1. SiH4 on Ge(100)-(2×1) with each dimer atom capped by a single Cl, coverage 0.78 per nm², intact: RPA@PBEsol//r²SCAN+rVV10 (remark: not checked against measurements) adsorption energy, defined as E(adsorbate/surface) − E(surface) − E(free adsorbate) -0.11 eV
2. HfAl3 in I4/mmm, No. 139, randomly distributed Al_Hf substitutional defects, D022 structure, 6.2 per 100 lattice sites, or 25% of the Hf sites: r²SCAN on PBEsol geometries N(EF) 0.33 states/(eV atom)
3. Si(110)/SiO2/HfO2 stack, Si atom (bonded to 3 O at 1.61 to 1.68 Å and 1 Si at 2.36 Å; 1.4 Å from the defect's centre; 1.3 Å into the amorphous SiO2 from the SiO2/HfO2 interface nearest the channel's upper face) at an O vacancy (charge 0; 1.6 Å into the amorphous SiO2 from the SiO2/HfO2 interface nearest the channel's upper face) in a stack: PBEsol ΔSCF on HSE06 geometries (remark: atoms' shifts narrowly missed their lab check; one small model of the interface; the frozen core made Si's shifts 12% too large in test molecules; includes this model's interface dipole) Si 2p BE shift (zero at the mean line inside defect-free Si) 2.64 eV, Si 2p core-level shift in the initial-state approximation, relative to the average for atoms inside the silicon in the absence of the defect 1.16 eV, screening contribution to the Si 2p binding-energy shift with respect to the average inside the silicon without the defect 1.48 eV
4. (2×2)-O_fcc/Ir(111) at θ_O = 0.25, surface Ir atom (bonded to O and 9 Ir, and to Cl of the adsorbate; 1.2 Å below the adsorbate-free surface's top heavy atom; one of 3 alike) beside reacted ClF3 (split into Cl (on Ir) and 3 × F (on Ir)), coverage 0.98 per nm²: r²SCAN on r²SCAN+rVV10 geometries (remark: other products may be lower) ground-state q_Bader(Ir) 0.34 e, Bader atomic charge q(Ir) in the core-hole final state, hole charge counted 0.17 e